compound; space group; method; electron effective mass m* [m_e]
B2 Ba2 Ca1 S4 Se2; P-1, No. 2; DFT (PBEsol); 0.87